rev-vdW-DF2 gives BiSbAs2Se2 (space group C2/m) a formation energy of -0.1 eV/atom. PBEsol+DMFT predicts that a (010)-oriented surface of WMnGa2O8 (space group Cmmm) (10.0 Å film) has a largest lasting moment of a d shell in the paramagnet of 2.978 μB and a largest instantaneous moment of a d shell of 3.180 μB. DFT (r2SCAN) predicts that Se substituting for As in Ba2MgAs2 (space group Ibam) (1 in 12) has a lattice constant a of 7.164 Å, a lattice constant b of 13.46 Å, a lattice constant c of 6.643 Å, a mean distance from the doped site to its 2 nearest neighbours of 2.749 Å and a change in volume per atom of -0.385 %. DFT-PBEsol gives a V_C[0] center (next to 6 W) in W2Ti2C3 (space group R3m) (28-atom cell, from the pure elements) a formation energy of -0.7 eV.